DFT results

According to BLYP, BaCoIrAs2 in #22 (remark: doubtful: it includes the strain energy of another functional's geometry) has an energy of mixing from BaIr2As2 and BaCo2As2 in the I4/mmm structure of 8.349 meV/atom.